First-principles data

InAlPAs in Pmm2 (at 3 GPa) was studied in DFT (PBEsol), where its electron effective mass equals 0.29 electron masses. Within DFT (PBEsol), orthorhombic AgMnTiS4 in Imma, #74 (biaxial ε∥ = +1.5%, (001) plane) is found to have a density of states within about 0.4 eV of the Fermi level of 0.492 states/eV per atom, a largest spin moment on one atom of 3.044 μB, an energy relative to the unstrained cell of 1.941 meV/atom and a mean in-plane stress, positive in tension of 1.132 GPa.